Relaxed structures from a DFT study of Pd on Hf's site at the coherent twin boundary through the cations on (111) in HfN (Fm-3m)

They can include metastable forms and reference structures, such as a clean host or a free molecule. Learned potentials proposed many of the starting structures, and made any amorphous part.

A guest at one site (Hf125N126Pd), relaxed in r2SCAN with forces of up to 0.11 eV/Å left:
252
Lattice="9.6 0 0 -4.8 8.3139 0 0 0 36.7369" pbc="T T T"
Hf 4.8 0.92 1.239
Hf 3.196 3.698 1.239
Hf 6.404 3.698 1.239
Hf 0 3.753 1.189
Hf -1.55 6.437 1.189
Hf 1.55 6.437 1.189
Hf 1.58 0.913 1.283
Hf 8.019 0.913 1.283
Hf 4.8 6.489 1.283
N 0 1.928 2.449
N -3.131 7.35 2.448
N 3.13 7.35 2.448
N 3.206 1.851 2.55
N 6.394 1.851 2.55
N -1.623 4.606 2.557
N 1.622 4.606 2.557
N 4.8 4.612 2.55
N 0 7.416 2.557
Hf -1.558 2.727 3.822
Hf 1.557 2.727 3.822
Hf 0 5.543 3.824
Hf -3.217 5.602 3.822
Hf 3.217 5.602 3.822
Hf -1.66 8.299 3.822
Hf 1.659 8.299 3.822
Hf 4.8 2.772 3.859
Pd 4.8 8.312 4.433
N 4.8 0.929 5.173
N 1.78 1.029 5.225
N 7.819 1.029 5.225
N 0 3.684 5.17
N 3.204 3.693 5.173
N 6.395 3.693 5.173
N 4.8 6.257 5.226
N -1.61 6.472 5.17
N 1.61 6.472 5.17
Hf 0 1.851 6.47
Hf -1.599 4.62 6.457
Hf 1.598 4.62 6.457
Hf -3.197 7.389 6.47
Hf 0 7.389 6.457
Hf 3.196 7.389 6.47
Hf 3.215 1.857 6.561
Hf 6.384 1.857 6.561
Hf 4.8 4.601 6.561
N 0 0 7.73
N -1.582 2.769 7.725
N 1.582 2.769 7.725
N 0 5.543 7.721
N -3.193 5.559 7.725
N 3.193 5.559 7.725
N -1.611 8.3 7.725
N 1.611 8.3 7.725
N 4.8 2.771 7.76
Hf 1.595 0.922 9.124
Hf 4.8 0.91 9.13
Hf 8.004 0.922 9.124
Hf 0 3.702 9.122
Hf 3.188 3.702 9.13
Hf 6.412 3.702 9.13
Hf -1.595 6.463 9.122
Hf 1.594 6.463 9.122
Hf 4.8 6.472 9.124
N 0 0 10.514
N 3.198 0.004 10.514
N 6.402 0.004 10.514
N 1.602 2.768 10.514
N 4.8 2.772 10.516
N 7.997 2.768 10.514
N 0 5.543 10.511
N 3.204 5.542 10.514
N 6.395 5.542 10.514
Hf 0 1.849 11.782
Hf 3.199 1.848 11.792
Hf 6.4 1.848 11.792
Hf -1.598 4.62 11.786
Hf 1.597 4.62 11.786
Hf 4.8 4.619 11.792
Hf -3.199 7.389 11.782
Hf 0 7.388 11.786
Hf 3.198 7.389 11.782
N 1.597 0.923 13.069
N 4.8 0.922 13.067
N 8.002 0.923 13.069
N 0 3.693 13.07
N 3.198 3.696 13.067
N 6.402 3.696 13.067
N -1.602 6.468 13.07
N 1.602 6.468 13.07
N 4.8 6.469 13.069
Hf 0 0 14.397
Hf 3.201 0.001 14.396
Hf 6.399 0.001 14.396
Hf -1.601 2.772 14.396
Hf 1.601 2.772 14.396
Hf 4.8 2.772 14.394
Hf -3.2 5.541 14.396
Hf 0 5.543 14.394
Hf 3.2 5.541 14.396
N 0 1.849 15.703
N 3.199 1.847 15.705
N 6.4 1.847 15.705
N -1.599 4.62 15.704
N 1.599 4.62 15.704
N 4.8 4.62 15.705
N -3.199 7.39 15.703
N 0 7.389 15.704
N 3.199 7.39 15.703
Hf 1.599 0.923 17.001
Hf 4.8 0.925 17
Hf 8.001 0.923 17.001
Hf 0 3.694 17.001
Hf 3.2 3.695 17
Hf 6.399 3.695 17
Hf -1.601 6.467 17.002
Hf 1.601 6.467 17.002
Hf 4.8 6.468 17.001
N 0 0 18.31
N 3.2 0.001 18.308
N 6.399 0.001 18.308
N 1.601 2.771 18.308
N 4.8 2.772 18.308
N 7.999 2.771 18.308
N 0 5.543 18.305
N 3.2 5.542 18.308
N 6.399 5.542 18.308
Hf 0 1.849 19.614
Hf 3.2 1.848 19.615
Hf 6.4 1.848 19.615
Hf -1.598 4.62 19.614
Hf 1.598 4.62 19.614
Hf 4.8 4.619 19.615
Hf -3.199 7.39 19.614
Hf 0 7.388 19.614
Hf 3.199 7.39 19.614
N 1.598 0.923 20.91
N 4.8 0.924 20.909
N 8.001 0.923 20.91
N 0 3.694 20.913
N 3.2 3.695 20.909
N 6.4 3.695 20.909
N -1.601 6.467 20.913
N 1.601 6.467 20.913
N 4.8 6.468 20.91
Hf 0 0 22.221
Hf 3.201 0.002 22.219
Hf 6.399 0.002 22.219
Hf 1.602 2.771 22.219
Hf 4.8 2.771 22.22
Hf 7.998 2.771 22.219
Hf 0 5.543 22.216
Hf 3.201 5.541 22.219
Hf 6.399 5.541 22.219
N 0 1.849 23.545
N 3.199 1.847 23.547
N 6.401 1.847 23.547
N -1.599 4.62 23.546
N 1.598 4.62 23.546
N 4.8 4.62 23.547
N -3.199 7.39 23.545
N 0 7.389 23.546
N 3.199 7.39 23.545
Hf 1.6 0.924 24.833
Hf 4.8 0.925 24.831
Hf 8 0.924 24.833
Hf 0 3.695 24.832
Hf 3.201 3.695 24.831
Hf 6.399 3.695 24.831
Hf -1.6 6.466 24.832
Hf 1.6 6.466 24.832
Hf 4.8 6.466 24.833
N 0 0 26.096
N 3.2 0 26.098
N 6.4 0 26.098
N -1.6 2.772 26.098
N 1.599 2.772 26.098
N 4.8 2.771 26.1
N -3.2 5.543 26.098
N 0 5.543 26.099
N 3.199 5.543 26.098
Hf 0 1.848 27.488
Hf 3.201 1.848 27.487
Hf 6.399 1.848 27.487
Hf -1.601 4.619 27.488
Hf 1.601 4.619 27.488
Hf 4.8 4.618 27.487
Hf -3.2 7.39 27.488
Hf 0 7.391 27.488
Hf 3.2 7.39 27.488
N 0 0 28.874
N 3.198 0.002 28.878
N 6.401 0.002 28.878
N 1.601 2.769 28.878
N 4.8 2.771 28.88
N 7.999 2.769 28.878
N 0 5.543 28.879
N 3.202 5.543 28.878
N 6.397 5.543 28.878
Hf 1.598 0.923 30.131
Hf 4.8 0.922 30.131
Hf 8.002 0.923 30.131
Hf 0 3.697 30.123
Hf 3.198 3.696 30.131
Hf 6.401 3.696 30.131
Hf -1.599 6.466 30.124
Hf 1.599 6.466 30.124
Hf 4.8 6.469 30.131
N 3.203 1.85 31.421
N 6.397 1.85 31.421
N 0 1.853 31.424
N -1.603 4.617 31.425
N 1.602 4.617 31.425
N 4.8 4.615 31.421
N -3.196 7.388 31.424
N 0 7.393 31.425
N 3.196 7.388 31.424
Hf 0 5.543 32.745
Hf 0 0 32.766
Hf 3.194 0.006 32.76
Hf 6.405 0.006 32.76
Hf 1.603 2.764 32.76
Hf 4.8 2.771 32.76
Hf 7.997 2.764 32.76
Hf 3.208 5.544 32.76
Hf 6.392 5.544 32.76
N 0 3.695 34.05
N 1.6 0.924 34.067
N 4.8 0.92 34.052
N 7.999 0.924 34.067
N 3.196 3.697 34.052
N 6.403 3.697 34.052
N -1.6 6.466 34.05
N 1.6 6.466 34.05
N 4.8 6.466 34.068
Hf 0 1.85 35.348
Hf -1.6 4.619 35.349
Hf 1.599 4.619 35.349
Hf -3.198 7.389 35.348
Hf 0 7.39 35.349
Hf 3.197 7.389 35.348
Hf 3.207 1.852 35.355
Hf 6.393 1.852 35.355
Hf 4.8 4.611 35.355
N 0 5.543 36.587
N 0 0 36.668
N 3.185 0.004 36.669
N 6.414 0.004 36.669
N 1.596 2.757 36.669
N 4.8 2.771 36.678
N 8.003 2.757 36.669
N 3.211 5.553 36.668
N 6.389 5.553 36.668

A guest at one site (Hf125N126Pd), relaxed in r2SCAN:
252
Lattice="9.6 0 0 -4.8 8.3139 0 0 0 36.7369" pbc="T T T"
Pd 1.852 1.069 0.761
Hf 1.596 6.464 1.212
Hf 4.747 0.925 1.266
Hf 8.055 0.922 1.267
Hf 0.015 3.64 1.275
Hf 3.174 3.649 1.266
Hf 6.396 3.693 1.267
Hf -1.641 6.507 1.275
Hf 4.826 6.515 1.267
N 6.389 1.822 2.519
N -1.586 4.627 2.524
N 1.597 4.623 2.544
N 4.772 4.622 2.519
N 0.002 7.386 2.544
N -0.082 1.875 2.634
N -3.218 7.305 2.634
N 3.184 7.381 2.551
N 3.275 1.891 2.677
Hf 0.023 0.013 3.805
Hf 3.159 0.006 3.805
Hf 1.584 2.733 3.805
Hf -0.009 5.537 3.846
Hf 6.391 0.007 3.85
Hf 4.864 2.808 3.898
Hf 7.929 2.802 3.894
Hf 3.202 5.532 3.85
Hf 6.391 5.466 3.894
N 1.594 0.92 5.187
N 4.776 0.909 5.181
N 8.013 0.91 5.182
N 0.016 3.68 5.18
N 3.175 3.682 5.181
N -1.605 6.488 5.18
N 1.594 6.463 5.176
N 4.794 6.485 5.182
N 6.393 3.691 5.268
Hf -0.009 1.845 6.487
Hf 3.198 1.846 6.484
Hf 6.397 1.857 6.484
Hf -1.616 4.61 6.475
Hf 1.595 4.627 6.492
Hf 4.807 4.611 6.484
Hf -3.206 7.383 6.487
Hf 0.005 7.381 6.492
Hf 3.184 7.381 6.487
N 6.395 0 7.736
N 1.595 2.767 7.728
N 4.793 2.767 7.745
N 7.998 2.768 7.746
N -0.008 5.538 7.737
N 3.198 5.538 7.736
N 6.397 5.543 7.746
N -1.606 8.311 7.728
N 4.796 8.312 7.729
Hf 1.597 0.922 9.125
Hf 4.795 0.92 9.126
Hf 7.997 0.919 9.126
Hf -0.002 3.693 9.125
Hf 3.194 3.692 9.126
Hf 6.396 3.693 9.136
Hf -1.603 6.465 9.125
Hf 1.597 6.464 9.13
Hf 4.795 6.466 9.126
N 1.597 2.772 10.515
N 4.795 2.768 10.519
N 7.999 2.768 10.519
N -0.002 5.541 10.516
N 3.196 5.541 10.516
N 6.397 5.543 10.519
N -1.601 8.311 10.515
N 1.597 8.311 10.516
N 4.795 8.311 10.515
Hf -0.001 1.846 11.778
Hf 3.196 1.845 11.78
Hf 6.397 1.845 11.779
Hf -1.602 4.618 11.78
Hf 1.597 4.618 11.786
Hf 4.796 4.618 11.779
Hf -3.202 7.39 11.778
Hf -0.002 7.388 11.786
Hf 3.196 7.388 11.788
N 1.597 0.922 13.068
N 4.799 0.925 13.068
N 7.997 0.926 13.068
N -0.006 3.692 13.069
N 3.201 3.693 13.068
N 6.398 3.694 13.068
N -1.605 6.463 13.069
N 1.598 6.465 13.068
N 4.8 6.463 13.068
Hf 1.598 2.77 14.394
Hf 4.797 2.77 14.397
Hf 7.999 2.769 14.397
Hf 0.001 5.543 14.396
Hf 3.195 5.542 14.397
Hf 6.398 5.542 14.397
Hf -1.602 8.313 14.394
Hf 1.597 8.31 14.397
Hf 4.798 8.313 14.395
N -0.001 1.846 15.703
N 3.197 1.846 15.703
N 6.399 1.846 15.701
N -1.602 4.618 15.701
N 1.598 4.616 15.705
N 4.798 4.618 15.701
N -3.202 7.39 15.703
N -0.003 7.39 15.705
N 3.2 7.39 15.704
Hf 1.599 0.923 17
Hf 4.801 0.924 17
Hf 7.997 0.924 17
Hf -0.003 3.695 17
Hf 3.2 3.696 17
Hf 6.399 3.694 16.999
Hf -1.601 6.464 17
Hf 1.599 6.466 16.998
Hf 4.799 6.464 17
N 3.199 -0.001 18.304
N 9.599 -0.001 18.305
N 1.599 2.771 18.304
N 4.799 2.771 18.308
N 7.999 2.771 18.307
N 0.001 5.543 18.307
N 3.198 5.543 18.308
N 6.399 5.542 18.307
N 1.599 8.312 18.308
Hf 0.001 1.847 19.614
Hf 3.198 1.846 19.613
Hf 6.4 1.848 19.613
Hf -1.601 4.618 19.613
Hf 1.599 4.616 19.614
Hf 4.801 4.618 19.613
Hf -3.2 7.391 19.614
Hf -0.002 7.391 19.614
Hf 3.201 7.391 19.614
N 1.6 0.924 20.912
N 4.801 0.924 20.911
N 7.999 0.924 20.911
N -0.001 3.696 20.911
N 3.201 3.696 20.911
N 6.4 3.695 20.911
N -1.6 6.465 20.911
N 1.6 6.466 20.91
N 4.799 6.465 20.911
Hf 0 0 22.216
Hf 3.2 0 22.217
Hf 6.4 0 22.217
Hf -1.599 2.771 22.216
Hf 1.6 2.771 22.217
Hf 4.8 2.771 22.216
Hf -3.2 5.543 22.216
Hf 0.001 5.543 22.217
Hf 3.2 5.543 22.217
N 0 1.848 23.544
N 3.201 1.848 23.543
N 6.401 1.849 23.544
N -1.6 4.619 23.544
N 1.601 4.619 23.545
N 4.802 4.619 23.544
N -3.199 7.39 23.544
N 0.001 7.39 23.545
N 3.201 7.391 23.545
Hf 1.601 0.924 24.831
Hf 4.801 0.925 24.832
Hf 8.001 0.925 24.833
Hf 0 3.696 24.833
Hf 3.202 3.695 24.832
Hf 6.401 3.696 24.835
Hf -1.599 6.466 24.833
Hf 1.601 6.467 24.833
Hf 4.802 6.467 24.833
N 0.002 0.001 26.096
N 3.202 0.001 26.097
N 6.401 -0.001 26.096
N -1.597 2.771 26.095
N 1.602 2.772 26.097
N 4.799 2.771 26.095
N -3.199 5.545 26.095
N 0.003 5.544 26.096
N 3.2 5.544 26.096
Hf 0.003 1.848 27.485
Hf 3.201 1.848 27.486
Hf 6.402 1.849 27.486
Hf -1.598 4.62 27.487
Hf 1.602 4.62 27.486
Hf 4.802 4.62 27.486
Hf -3.198 7.392 27.485
Hf 0.002 7.392 27.486
Hf 3.203 7.392 27.487
N -0.001 0 28.878
N 3.205 -0.001 28.878
N 6.404 0.003 28.878
N -1.601 2.775 28.868
N 1.602 2.776 28.878
N 4.807 2.775 28.87
N -3.197 5.54 28.868
N 0 5.543 28.877
N 3.205 5.544 28.878
Hf 1.603 0.925 30.123
Hf 4.803 0.934 30.126
Hf 8.004 0.937 30.13
Hf -0.006 3.691 30.132
Hf 3.21 3.692 30.126
Hf -1.607 6.463 30.132
Hf 1.6 6.466 30.11
Hf 4.814 6.463 30.13
Hf 6.404 3.698 30.151
N 0.006 1.844 31.432
N 3.201 1.848 31.432
N 6.404 1.834 31.415
N -1.587 4.626 31.418
N 1.607 4.626 31.413
N 4.79 4.629 31.415
N -3.2 7.397 31.432
N 0.01 7.393 31.413
N 3.201 7.39 31.414
Hf 4.827 2.787 32.743
Hf -0.003 5.541 32.75
Hf 0.007 0.004 32.767
Hf 6.405 0.009 32.762
Hf 1.597 2.775 32.76
Hf 7.988 2.784 32.751
Hf 3.21 5.543 32.762
Hf 6.405 5.526 32.751
Hf -1.599 8.31 32.76
N 1.598 6.465 33.994
N 1.606 0.927 34.076
N 4.784 0.939 34.064
N 8.03 0.94 34.07
N 0.003 3.671 34.072
N 3.205 3.674 34.064
N 6.403 3.697 34.09
N -1.619 6.481 34.072
N 4.829 6.484 34.07
Hf 3.22 1.859 35.341
Hf 1.608 4.678 35.293
Hf 0.055 7.367 35.293
Hf 3.158 7.366 35.304
Hf 0.01 1.832 35.398
Hf 6.407 1.832 35.362
Hf -1.584 4.628 35.356
Hf 4.79 4.633 35.362
Hf -3.208 7.407 35.398
N 1.559 2.981 36.586
N -1.439 8.174 36.586
N 4.666 8.236 36.626
N 6.397 0.013 36.69
N -1.601 2.773 36.68
N 4.799 2.771 36.676
N -3.199 5.541 36.68
N -0.013 5.535 36.685
N 3.21 5.533 36.69

A guest at one site (Hf125N126Pd), relaxed in r2SCAN:
252
Lattice="9.6 0 0 -4.8 8.3139 0 0 0 36.7369" pbc="T T T"
Hf 1.601 0.924 1.233
Hf 4.8 0.933 1.246
Hf 8.002 0.933 1.246
Hf -0.005 3.69 1.246
Hf 3.208 3.69 1.246
Hf 6.401 3.695 1.241
Hf -1.607 6.464 1.246
Hf 1.601 6.467 1.227
Hf 4.809 6.464 1.246
N 6.401 1.844 2.542
N -1.595 4.621 2.541
N 1.601 4.613 2.53
N 4.797 4.622 2.542
N -0.004 7.394 2.53
N 3.206 7.394 2.53
N 0.006 1.845 2.554
N 3.196 1.845 2.554
N -3.199 7.396 2.554
Hf 4.815 2.78 3.847
Hf 7.988 2.78 3.848
Hf 0.008 5.547 3.84
Hf 3.194 5.547 3.84
Hf 6.401 5.528 3.848
Hf 1.601 8.307 3.84
Hf 0.005 0.003 3.86
Hf 3.197 0.003 3.86
Hf 1.601 2.767 3.86
N 1.601 6.467 5.106
N 1.601 0.924 5.193
N 4.785 0.942 5.177
N 8.018 0.942 5.177
N -0.006 3.672 5.177
N 3.209 3.673 5.177
N 6.401 3.696 5.188
N -1.623 6.472 5.177
N 4.825 6.472 5.177
Hf 1.601 4.67 6.417
Hf 0.045 7.365 6.417
Hf 3.157 7.365 6.417
Hf 0.031 1.831 6.528
Hf 3.171 1.831 6.528
Hf 6.401 1.845 6.468
Hf -1.596 4.621 6.468
Hf 4.799 4.621 6.468
Hf -3.199 7.425 6.528
N 6.401 0 7.731
N -1.575 2.758 7.747
N 4.777 2.758 7.747
N 1.601 2.914 7.67
N 0.002 5.544 7.731
N 3.2 5.544 7.731
N -3.199 5.571 7.747
N -1.476 8.243 7.67
N 4.678 8.243 7.67
Pd 1.601 0.924 9.121
Hf 4.799 0.881 9.121
Hf 8.003 0.881 9.121
Hf 0.04 3.716 9.121
Hf 3.162 3.716 9.121
Hf 6.401 3.696 9.121
Hf -1.562 6.49 9.121
Hf 1.601 6.467 9.121
Hf 4.764 6.491 9.121
N 6.401 0 10.511
N -1.575 2.758 10.496
N 4.777 2.758 10.496
N 0.002 5.544 10.511
N 3.2 5.544 10.511
N -3.199 5.571 10.496
N 1.601 2.914 10.572
N -1.476 8.243 10.572
N 4.678 8.243 10.572
Hf 0.031 1.831 11.714
Hf 3.171 1.831 11.715
Hf -3.199 7.425 11.714
Hf 6.401 1.845 11.774
Hf -1.596 4.621 11.775
Hf 4.799 4.621 11.774
Hf 1.601 4.67 11.826
Hf 0.045 7.365 11.826
Hf 3.157 7.365 11.825
N 1.601 0.924 13.049
N 4.785 0.942 13.065
N 8.018 0.942 13.065
N -0.006 3.672 13.066
N 3.209 3.673 13.065
N 6.401 3.696 13.055
N -1.623 6.472 13.066
N 1.601 6.467 13.136
N 4.825 6.472 13.065
Hf 0.005 0.003 14.382
Hf 3.197 0.003 14.382
Hf 1.601 2.767 14.382
Hf 4.815 2.78 14.395
Hf 7.988 2.78 14.395
Hf 0.008 5.547 14.402
Hf 3.194 5.547 14.402
Hf 6.401 5.528 14.395
Hf 1.601 8.307 14.402
N 0.006 1.845 15.689
N 3.196 1.845 15.689
N 6.401 1.844 15.701
N -1.595 4.621 15.701
N 1.601 4.613 15.713
N 4.797 4.622 15.701
N -3.199 7.396 15.689
N -0.004 7.394 15.713
N 3.206 7.394 15.712
Hf 1.601 0.924 17.01
Hf 4.8 0.933 16.997
Hf 8.002 0.933 16.997
Hf -0.005 3.69 16.996
Hf 3.208 3.69 16.997
Hf 6.401 3.695 17.001
Hf -1.607 6.464 16.996
Hf 1.601 6.467 17.015
Hf 4.809 6.464 16.997
N 6.401 0.001 18.305
N -1.6 2.773 18.314
N 1.601 2.778 18.304
N 4.802 2.773 18.314
N -3.199 5.541 18.314
N 0.001 5.543 18.305
N 3.201 5.543 18.305
N -1.594 8.311 18.304
N 4.796 8.311 18.303
Hf 0.005 1.846 19.614
Hf 3.197 1.846 19.614
Hf 6.401 1.843 19.615
Hf -1.594 4.622 19.615
Hf 1.601 4.618 19.619
Hf 4.796 4.622 19.615
Hf -3.199 7.395 19.614
Hf 0 7.392 19.619
Hf 3.203 7.392 19.619
N 1.601 0.924 20.92
N 4.8 0.928 20.913
N 8.002 0.928 20.913
N -0.001 3.693 20.913
N 3.204 3.693 20.913
N 6.401 3.696 20.908
N -1.603 6.466 20.913
N 1.601 6.467 20.911
N 4.805 6.466 20.913
Hf -1.6 2.773 22.219
Hf 1.601 2.778 22.215
Hf 4.802 2.773 22.219
Hf -3.199 5.541 22.219
Hf 0.002 5.544 22.218
Hf 3.199 5.544 22.218
Hf -1.594 8.312 22.215
Hf 1.601 8.313 22.218
Hf 4.796 8.312 22.215
N 0.004 1.846 23.548
N 3.198 1.846 23.548
N 6.401 1.846 23.547
N -1.597 4.621 23.547
N 4.799 4.621 23.547
N -3.199 7.394 23.548
N 1.601 4.616 23.551
N -0.002 7.392 23.551
N 3.204 7.392 23.551
Hf 1.601 0.924 24.844
Hf 4.803 0.926 24.841
Hf 7.999 0.926 24.841
Hf -0.001 3.697 24.841
Hf 3.203 3.697 24.841
Hf 6.401 3.696 24.834
Hf -1.599 6.464 24.841
Hf 1.601 6.467 24.834
Hf 4.801 6.464 24.841
N 0 0 26.098
N 3.202 0 26.098
N 6.401 0 26.1
N -1.6 2.772 26.1
N 1.601 2.773 26.098
N 4.802 2.772 26.1
N -3.199 5.542 26.1
N 0.001 5.543 26.1
N 3.201 5.543 26.1
Hf 0 1.848 27.49
Hf 3.202 1.848 27.49
Hf 6.401 1.848 27.49
Hf -1.599 4.62 27.49
Hf 1.601 4.62 27.49
Hf 4.801 4.62 27.49
Hf -3.199 7.39 27.49
Hf 0.002 7.39 27.49
Hf 3.2 7.39 27.49
N 0 0 28.881
N 3.202 0 28.881
N 6.401 0 28.88
N -1.6 2.772 28.879
N 1.601 2.773 28.881
N 4.802 2.772 28.879
N -3.199 5.542 28.879
N 0.001 5.543 28.879
N 3.201 5.543 28.88
Hf 1.601 0.924 30.136
Hf 4.803 0.926 30.139
Hf 7.999 0.926 30.138
Hf -0.001 3.697 30.139
Hf 3.203 3.697 30.139
Hf 6.401 3.696 30.145
Hf -1.599 6.464 30.139
Hf 1.601 6.467 30.145
Hf 4.801 6.464 30.138
N 0.004 1.846 31.432
N 3.198 1.846 31.432
N 6.401 1.846 31.432
N -1.597 4.621 31.432
N 1.601 4.616 31.428
N 4.799 4.621 31.432
N -3.199 7.394 31.432
N -0.002 7.392 31.428
N 3.204 7.392 31.428
Hf -1.6 2.773 32.76
Hf 1.601 2.778 32.764
Hf 4.802 2.773 32.76
Hf -3.199 5.541 32.76
Hf 0.002 5.544 32.761
Hf 3.199 5.544 32.761
Hf -1.594 8.312 32.764
Hf 1.601 8.313 32.761
Hf 4.796 8.312 32.764
N 1.601 0.924 34.059
N 4.8 0.928 34.066
N 8.002 0.928 34.066
N -0.001 3.693 34.066
N 3.204 3.693 34.066
N 6.401 3.696 34.072
N -1.603 6.466 34.066
N 1.601 6.467 34.068
N 4.805 6.466 34.066
Hf 0.005 1.846 35.365
Hf 3.197 1.846 35.366
Hf 6.401 1.843 35.365
Hf -1.594 4.622 35.364
Hf 1.601 4.618 35.36
Hf 4.796 4.622 35.365
Hf -3.199 7.395 35.365
Hf 0 7.392 35.36
Hf 3.203 7.392 35.36
N 6.401 0.001 36.674
N -1.6 2.773 36.665
N 1.601 2.778 36.676
N 4.802 2.773 36.665
N -3.199 5.541 36.665
N 0.001 5.543 36.675
N 3.201 5.543 36.674
N -1.594 8.311 36.676
N 4.796 8.311 36.676
